Formula & Symmetry & Theory & Silver 4d density of states at the Fermi energy per eV per silver atom \\
\hline
rhombohedral metallic silver & R3̄m & DFT (r2SCAN) & 0.038 \\